At the DFT (r2SCAN) level, SrLa₂ZrO₆ [R3, No. 146] shows an electron Frohlich coupling of 2.43, an electron polaron binding of 169 meV, an electron polaron mass of 1.3 m_e, a hole Frohlich coupling of 4.68, a hole polaron binding of 334 meV and a mean longitudinal polar phonon of 67 meV.
At the DFT (r2SCAN) level, Sr2PdSn2O8 [C2/m] shows an electron Frohlich coupling of 3.52, an electron polaron binding of 206 meV, an electron polaron mass of 6.0 m_e, a hole Frohlich coupling of 7.24 and a mean longitudinal polar phonon of 55 meV.